{"compound": "slab model of the monoclinic ZrO2 (101) surface (P21/c, free-standing, 8 cation layers)", "system": "double-sided H2O adsorption, 3 per side per 42 Å² cell", "method": "r2SCAN+rVV10", "remark": "not checked against measurements", "relative energy ΔE taking the bulk m-phase (P21/c) and isolated H2O at 0 K as zero [meV per cation]": 21.2}